DFT results

AMSET without the carriers' screening of phonons (r2SCAN's bands fitted to HSE06's, with spin-orbit coupling) run on silver scandium telluride (AgScTe2) (R-3m, rhombohedral), temperature: 600, bands: hse06, carriers: electrons, doping: 19 finished: Seebeck coefficient with 10¹⁹ electrons per cm³ at 600 K by AMSET = -458 μV/K